{"formula": "In4GaAsSb4", "sg": "R3m", "case": "(11-20) surface, 9.0 Å film", "xc": "DFT-HSE06", "remark": "doubtful: it includes the strain energy of another functional's geometry", "E_surf [J m⁻²]": 0.41}
{"formula": "Ba4MgIn", "sg": "P4/mmm", "case": "neutral Ba vacancy (4-fold site), 24-atom cell, from the pure elements", "xc": "r2SCAN+SOC", "formation enthalpy [eV]": 1.50}